DFT results

In3P2As (space group Pm, No. 6) / HSE06 hybrid DFT / formation energy: -0.34 eV/atom
HfTi2N2 (space group Immm, No. 71) / HSE06 hybrid DFT (remark: doubtful: it includes the strain energy of another functional's geometry) / formation energy: -1.61 eV/atom
V5CrPd2 (space group P-4m2) / DFT (PBEsol) / formation energy: -0.10 eV/atom
Al2B4N5P (space group R3, No. 146), atomically thin sheet, layer number N = 1 / PBEsol+D3 (remark: doubtful: it includes the strain energy of another functional's geometry) / formation energy: -0.71 eV/atom
AgAuAl2O4 (space group C2/m, No. 12) / AM05 (remark: doubtful: it includes the strain energy of another functional's geometry) / formation energy: -1.92 eV/atom
RuPtNi2Al2 (space group P4mm, No. 99) / optB86b-vdW (remark: doubtful: it includes the strain energy of another functional's geometry) / formation energy: -0.42 eV/atom
RhZn2Ga (space group P63/mmc, No. 194) / optB88-vdW (remark: doubtful: it includes the strain energy of another functional's geometry) / formation energy: -0.29 eV/atom
C16 Al2Cu / HSE06 hybrid DFT (remark: doubtful: it includes the strain energy of another functional's geometry) / formation energy: -0.14 eV/atom; vs measured: formation enthalpy -9.75 kcal/mol (298 K)